Computed values

[r2SCAN + harmonic transition-state theory] O vacancy near the amorphous La2O3/amorphous SiO2 interface, 5.9 Å into the amorphous SiO2 from interface 1, total charge +1, reaction: Si-H-Si → Si-Si + H on a nearby anion (remark: one path at one site in one model; only H's modes are counted; no tunnelling; not checked against measurements): hydrogen/deuterium rate ratio of the forward reaction at 125 °C = 1.8, hydrogen/deuterium rate ratio of the forward reaction at 400 °C = 1.5
[r2SCAN + harmonic transition-state theory] regular Ge-O bond adjacent to the HfO2/Ge(001) interface, 0.0 Å into the Ge from interface 1, the upper (001) face of Ge against HfO2, total charge 0, reaction: Ge-O + H2 → Ge-H + H-O (remark: one path at one site in one model; the bonds that change differ from those named; an end point may not be fully relaxed; only H's modes are counted; no tunnelling; not checked against measurements): hydrogen/deuterium rate ratio of the forward reaction at 125 °C = 2.4, hydrogen/deuterium rate ratio of the forward reaction at 400 °C = 2.1, k_r,H/k_r,D at 125 °C = 3.8, k_r,H/k_r,D at 400 °C = 2.4
[r2SCAN + harmonic transition-state theory] unsaturated bond on a Si atom bonded to three other Si atoms, close to the interface of HfSiO4 on Si(001), 0.5 Å into the Si from interface 2, the lower (001) face of Si against HfSiO4, total charge 0, reaction: Si-Cl + H2O → Si-OH + HCl (remark: one path at one site in one model; more than one step, with one saddle converged; only H's modes are counted; no tunnelling; not checked against measurements): hydrogen/deuterium rate ratio of the forward reaction at 125 °C = 2.8, hydrogen/deuterium rate ratio of the forward reaction at 400 °C = 1.9
[r2SCAN + harmonic transition-state theory] threefold-coordinated Si atom bonded to two Si and one O, close to the Al2O3/Si(001) interface, 0.6 Å into the Si from interface 1, the upper (001) face of Si against Al2O3, total charge 0, reaction: Si-H → bare Si + H on a nearby anion (remark: one path at one site in one model; only H's modes are counted; no tunnelling; the same calculation in HSE06 missed its lab check): hydrogen/deuterium rate ratio of the forward reaction at 125 °C = 2.1, hydrogen/deuterium rate ratio of the forward reaction at 400 °C = 1.7
[r2SCAN + harmonic transition-state theory] an O vacancy near the interface of orthorhombic HfO2(100) on amorphous SiO2, 5.8 Å into the orthorhombic HfO2 from interface 1, total charge +1, reaction: H in the O vacancy → the vacancy + H on a nearby anion (remark: one path at one site in one model; only H's modes are counted, with one too many at the saddle; no tunnelling; not checked against measurements): hydrogen/deuterium rate ratio of the forward reaction at 125 °C = 0.7, hydrogen/deuterium rate ratio of the forward reaction at 400 °C = 0.8
[r2SCAN + harmonic transition-state theory] non-defective Al-O bond near the Al2O3-on-GaN(0001) interface, 1.1 Å into the amorphous Al2O3 from interface 2, the N face, (000-1), of GaN against Al2O3, total charge 0, reaction: Al-O + H2 → Al-H + H-O (remark: one path at one site in one model; only H's modes are counted, with one too many at the saddle; no tunnelling; not checked against measurements): hydrogen/deuterium rate ratio of the forward reaction at 125 °C = 0.8, hydrogen/deuterium rate ratio of the forward reaction at 400 °C = 1.0, k_r,H/k_r,D at 125 °C = 1.2, k_r,H/k_r,D at 400 °C = 1.1
[r2SCAN + harmonic transition-state theory] regular Si-Si bond near the SiO2/strained-Si0.75Ge0.25(001) interface (lattice-matched in plane to Si), 1.5 Å into the Si0.75Ge0.25 from interface 1, total charge 0, reaction: Si-Si + H2 → Si-H + H-Si (remark: one path at one site in one model; only H's modes are counted; no tunnelling; not checked against measurements): hydrogen/deuterium rate ratio of the forward reaction at 125 °C = 3.3, hydrogen/deuterium rate ratio of the forward reaction at 400 °C = 2.3, k_r,H/k_r,D at 125 °C = 4.3, k_r,H/k_r,D at 400 °C = 2.3
[r2SCAN+rVV10 + harmonic transition-state theory] an O dangling bond (backed by two Hf) near the interface of amorphous HfO2 on monolayer WSe2, 1.2 Å into the amorphous HfO2 from interface 2, total charge 0, reaction: O-H + H′2 → O-H′ + HH′ (remark: one path at one site in one model; an end point may not be fully relaxed; more than one step, with one saddle converged; only H's modes are counted; no tunnelling; not checked against measurements): hydrogen/deuterium rate ratio of the forward reaction at 125 °C = 5.3, hydrogen/deuterium rate ratio of the forward reaction at 400 °C = 3.4, k_r,H/k_r,D at 125 °C = 5.3, k_r,H/k_r,D at 400 °C = 3.4
[r2SCAN + harmonic transition-state theory] a regular O atom near the interface of amorphous SiO2 on rutile SnO2(101), 0.8 Å into the amorphous SiO2 from interface 1, total charge +1, reaction: O-H → H on another O, sought towards the channel's middle (remark: one path at one site in one model; a route with other bond changes is lower; only H's modes are counted; no tunnelling; not checked against measurements): hydrogen/deuterium rate ratio of the forward reaction at 125 °C = 3.5, hydrogen/deuterium rate ratio of the forward reaction at 400 °C = 2.3, k_r,H/k_r,D at 125 °C = 3.5, k_r,H/k_r,D at 400 °C = 2.3
[r2SCAN + harmonic transition-state theory] unsaturated bond on a Ge atom bonded to three O atoms, close to the interface of GeO2 on Ge(001), 3.7 Å into the amorphous GeO2 from interface 2, total charge 0, reaction: Ge-H + NH3 → Ge-NH2 + H2 (remark: one path at one site in one model; the bonds that change differ from those named; more than one step, with one saddle converged; only H's modes are counted, with one too many at the saddle; no tunnelling; not checked against measurements): hydrogen/deuterium rate ratio of the forward reaction at 125 °C = 2.0, hydrogen/deuterium rate ratio of the forward reaction at 400 °C = 1.4
[r2SCAN + harmonic transition-state theory] SiO2 on Si0.5Ge0.5(001) strained to the silicon lattice, Si dangling bond (backed by two Si and one Ge, a centre of the Pb family) near the interface, 0.9 Å into the Si0.5Ge0.5 from interface 1, total charge 0, reaction: Si• + HCl → Si-Cl + H (remark: one path at one site in one model; a route with other bond changes is lower; the released atom ends up bonded, not free; only H's modes are counted; no tunnelling; not checked against measurements): hydrogen/deuterium rate ratio of the forward reaction at 125 °C = 3.7, hydrogen/deuterium rate ratio of the forward reaction at 400 °C = 2.2
[r2SCAN + harmonic transition-state theory] O vacancy near the HfO2/SiO2/Si0.75Ge0.25(001) interface (Si0.75Ge0.25 strained to Si), 0.7 Å into the amorphous SiO2 from interface 1, the upper (001) face of Si0.75Ge0.25 against SiO2, total charge 0, reaction: Si-Si + HF → Si-F + H-Si (remark: one path at one site in one model; only H's modes are counted; no tunnelling; not checked against measurements): hydrogen/deuterium rate ratio of the forward reaction at 125 °C = 4.7, hydrogen/deuterium rate ratio of the forward reaction at 400 °C = 2.6